Computed values

Formula & Symmetry & Functional & r2SCAN+U BTE phonon MFP at 50% thermal conductivity accumulation at 300 K [nm] & r2SCAN+U BTE 4ph share of heat-carrying phonon scattering at T = 300 K [%] & Ratio of polycrystalline (50 nm grains) to single-crystal lattice thermal conductivity at 300 K in r2SCAN+U [%] \\
\hline
SrW2O6 & C2/m & r2SCAN+U & 22.3 & 6.3 & 65 \\